DFT results

An O atom (bonded to 1 In, 1 Ga and 1 Zn; 2.76 Å from the defect) at an O vacancy holding two H (charge 0; as two H on metals; the missing O was bonded to 2 Ga and 1 Zn; nearest metals Ga at 1.7 Å, Ga at 1.9 Å, Zn at 3.4 Å, In at 3.9 Å and Ga at 4.1 Å) in amorphous InGaZnO4 of low density (5.24 g/cm³) was studied in r2SCAN (remark: not checked against measurements; a learned potential made the glass; with the core hole its sign may differ), where its initial-state O 1s binding-energy shift (relative to its element's mean in the defect-free film) equals -0.03 eV and its initial-state O 1s binding-energy shift (relative to the same atom without the defect) equals 0.17 eV.